When the etch step (*O)3SiF + HF(g) + NH3(g) → (*O)2SiF2 + *OH + NH3(g) (HF breaking the Si-O back bond, with NH3 as the proton's relay) on a-SiO$_2$ surface, OH coverage 4.1 nm⁻² (at a site where one Si atom starts bonded to F at 1.59, O at 1.60, O at 1.63, O at 1.63 Å, 1.45 nm² cell) is calculated with ωB97M-V//r2SCAN+rVV10 with a CCSD(T) cluster correction (remark: not checked against measurements; a better way to the gas may need less; one patch of a glass that a learned potential made; one site of one small amorphous model; the reference surface relaxed to a lower form; the surface is metastable, as it has a lower form), the desorption energy of the gaseous product is 0.68 eV.